Calculated properties

[r2SCAN+rVV10] SrZnBr4 (I41/amd): computed energy gap = 4.32 eV